Task: estimate the HSE06 ΔSCF on r²SCAN+rVV10 geometries result for a Cl atom (in a molecule with no bond to the surface; accepting 2 H bonds from O) of intact adsorbed SiMe3Cl on amorphous InGaZnO4 bearing 6.9 OH groups per square nanometer (coverage 0.86 per nm²) (remark: its lab check passed, but had no case like this; one small patch, and a learned potential made the glass; the surface is metastable, as it has a lower form; partly dissociated, with a bond stretched by over 18%; at best metastable, as a reacted form is lower).
Answer: core-level Cl 2p3/2 binding energy (from the vacuum level of the adsorbate-free surface, calibrated to one measured line) 202.39 eV

Task: estimate the RPBE ΔSCF on r²SCAN+rVV10 geometries result for a Xe atom (no bond to the surface) of reacted XeF2 (split into Xe (with no bond to the surface) and 2 × F (on Ti)) on O-terminated TiN(111) (1 ML of O on the sites of the next N layer, with H on one third of the O atoms) (coverage 1.08 per nm²) (remark: its lab check passed, but had no case like this; an idealized termination; other products may be lower; the hole is probably overscreened in this small cell).
Answer: core-level Xe 3d5/2 binding energy (from the Fermi level, calibrated to one measured line) 671.49 eV

Q: What does r²SCAN + harmonic transition-state theory give for an As DB (AsGaIn back-bonded) near Al2O3/In0.5Ga0.5As(001) with As termination (1.4 Å into the In0.5Ga0.5As from interface 2, the lower As-terminated (001) face of In0.5Ga0.5As against Al2O3, total charge -1, reaction: As-H + H in a bond of the channel → bare As + H2) (remark: one path at one site in one model; the bonds that change differ from those named; only H's modes are counted; no tunnelling; not checked against measurements)?
A: The kinetic isotope effect on the forward rate, hydrogen over deuterium (at 125 °C) is 3.2, the kinetic isotope effect on the forward rate, hydrogen over deuterium (at 400 °C) is 2.1, the kinetic isotope effect on the reverse rate, hydrogen over deuterium (at 125 °C) is 3.9 and the kinetic isotope effect on the reverse rate, hydrogen over deuterium (at 400 °C) is 2.6.

Task: estimate the r²SCAN+rVV10 on rescaled r²SCAN geometries result for interstitial hydrogen (H_i) diffusion in palladium [No. 225] (remark: the same calculation in r2SCAN missed its lab check on activation energies; run without spin, though r2SCAN would give the crystal moments).
Answer: migration barrier for diffusion in three dimensions (without zero-point energy) 0.14 eV and migration barrier for diffusion in three dimensions (with zero-point energy from r2SCAN) 0.25 eV

Task: estimate the RPBE + Boltzmann transport result for tetragonal tin monophosphide (remark: the same calculation in r2SCAN missed its lab check).
Answer: phonon-limited resistivity at 295 K (along a) 7.56 μΩ cm, phonon-limited resistivity at 295 K (along c) 68.2 μΩ cm and phonon-limited resistivity at 295 K (averaged over directions) 10.7 μΩ cm

Q: What does DFT (PBEsol) give for the band of the C-H stretch of CH3 bonded to O (mixed with the antisymmetric C-H stretch of CH3 bonded to O; one mode per cell) at the reacting site after the step N-H* + Hf(OMe)4 → N-Hf(OMe)3* + MeOH on β-Si3N4(0001) with NH2 and NH coverages of 6.0 and 6.0 nm⁻² (1.5 nm² cell) (remark: not checked against measurements; the product may have lower forms; rough, from few k-points)?
A: The infrared intensity (per cell, summed over both in-plane directions) is 55 km/mol.

Task: estimate the LAK on r²SCAN geometries result for InP (F-43m) with a substitutional silicon concentration of 1.2×10²¹ cm⁻³ (6.25% of the phosphorus sublattice) (periodic array of neutral dopants, at the undoped r2SCAN+rVV10 lattice, no spin-orbit coupling) (remark: not checked against measurements).
Answer: shift of the valence band edge on doping (aligned at the host's cores) 0.247 eV, spectral weight kept by the valence band edge 86 %, share of the valence band edge on Si 9.2 %, shift of the conduction band edge on doping (aligned at the host's cores) 0.165 eV, spectral weight kept by the conduction band edge 95 % and share of the conduction band edge on Si 1.8 %

Task: estimate the HSE06 on r²SCAN geometries result for a hydroxyl's H at interstitial H (charge +1) in amorphous In-Ga-Zn-O (In:Ga:Zn = 2:1:2) (remark: such values missed their lab check, which had only other elements; a learned potential made the glass; some sites aren't minima in HSE06; some sites include a lasting rearrangement of the glass).
Answer: size of the quadrupole coupling C_Q of ²H (mean over 14 sites) 0.230 MHz, size of the quadrupole coupling C_Q of ²H (lowest of 14 sites) 0.148 MHz, size of the quadrupole coupling C_Q of ²H (highest of 14 sites) 0.300 MHz, scatter (1σ) of the size of the quadrupole coupling C_Q of ²H (over 14 sites) 0.041 MHz, size of the quadrupole coupling C_Q of ²H (mean over the 3 sites where its O is bonded to 2 In and 1 Zn) 0.206 MHz and size of the quadrupole coupling C_Q of ²H (mean over the 3 sites where its O is bonded to 1 In and 1 Zn) 0.232 MHz

Q: What does PBE0-D3(BJ)/SMD//B3LYP-D4 with 12 explicit outer waters give for the ligand-exchange equilibrium [Zn(C2H8N2)(H2O)4]²⁺ + C2H8N2 ⇌ [Zn(C2H8N2)2(H2O)2]²⁺ + 2 H2O in water (ligand, in any protonation state: ethylenediamine) (remark: the same calculation in ωB97M-V/SMD missed its lab check; the method's mean absolute error on like measurements is 2.2 log units; a structure keeps a stray imaginary mode)?
A: The log10 of the binding constant at 25 °C is 8.0.

Q: What does r²SCAN with HSE06 band edges give for P on Si's site in 3C-SiC [F-43m] (remark: a further charge may be stable; this method missed its lab check)?
A: The highest stable charge is 1 e and the lowest stable charge is 0.00 e.

Task: estimate the transition-state theory on RPBE//r²SCAN+rVV10 result for the reaction Si2H6(g) + H* → SiH3* + SiH4(g) (exchange with a surface group; the molecule's Si atom gives one of its own H atoms to the leaving group, and takes the surface's) at a surface Ge atom next to Si on hydrogen-terminated Si(001)-2×1 surface (2.36 nm² cell) (remark: not checked against measurements; a higher saddle may lie on the way).
Answer: log10 of the rate of crossing the barrier in s⁻¹ (from the gas at 1 Torr, per free site, 400 °C) -11.3, log10 of the rate of crossing the barrier in s⁻¹ (from the gas at 1 Torr, per free site, 600 °C) -7.9, log10 of the rate of crossing the barrier in s⁻¹ (from the gas at 1 Torr, per free site, 800 °C) -5.8 and log10 of the rate of crossing the barrier in s⁻¹ (from the gas at 1 Torr, per free site, 1000 °C) -4.3

Q: What does RPBE on rescaled rev-vdW-DF2 geometries give for a layer of atomic N on the Ni/Si-terminated NiSi(111) surface (axes b < a < c, 10.4 N atoms/nm²) (remark: the same calculation in rev-vdW-DF2 missed its lab check on pure metals)?
A: The mean adsorption energy per N atom (N taken from gaseous NH3 minus 3/2 H2, negative if exothermic) is 0.58 eV.

Task: estimate the rev-vdW-DF2 result for the reaction Al(CH3)F2* → Al(CH3)F* + F* on Al-terminated RuAl(100).
Answer: Al-F distance in the transition state (breaking bond) 3.27 Å, magnitude of the transition state's imaginary frequency (rigid slab) 97 cm-1, net Bader charge on the adsorbate in the transition state -0.62 e and zero-point correction to the forward barrier -0.03 eV

Q: What does HSE06 on r²SCAN+rVV10 geometries give for a slab model of the orthorhombic Pca21 ZrO2 (100) surface (free-standing, 6 cation layers) (polar axis c, with 2 × (O replaced by 2 F) on each face per 26 Å² cell) (remark: this method missed its lab check; the k-mesh can miss a band edge)?
A: The ionisation energy (from the bulk band edge, mean of both faces) is 10.24 eV.

Q: What does r²SCAN+rVV10//rev-vdW-DF2 give for the elementary step NH3* + * → NH2* + H* on Pt(111) (remark: not checked against measurements)?
A: The reaction energy (each species adsorbed separately) is 0.44 eV.

Q: What does r²SCAN ΔSCF on r²SCAN+rVV10 geometries give for a C atom (in a molecule with no bond to the surface; bonded to 3 H and C; one of 2 alike) of intact adsorbed acetylacetone (enol) on hydroxyl-covered (0001) face of alpha-Al2O3 bearing 15.3 bridged OH groups per square nanometre (coverage 0.73 per nm²) (remark: not checked against measurements)?
A: The core-level C 1s binding-energy shift (relative to C bonded to 3 H and C in gaseous Hacac, 1.50 Å from its heavy neighbour) is -1.08 eV, the initial-state part of the C 1s shift (relative to C bonded to 3 H and C in gaseous Hacac, 1.50 Å from its heavy neighbour) is -0.20 eV and the final-state (screening) part of the C 1s shift (relative to C bonded to 3 H and C in gaseous Hacac, 1.50 Å from its heavy neighbour) is -0.88 eV.